DFT-PBEsol predicts that orthorhombic Cu2SnTe3 in Imm2, no. 44 (remark: doubtful: the cell isn't fully relaxed) has a density of states N(E) averaged over approximately EF ± 0.4 eV of 0.244 states/eV per atom.
hybrid DFT (HSE06) gives In2HfSe3 in P21/m a calculated lowest direct bandgap of 0.678 eV.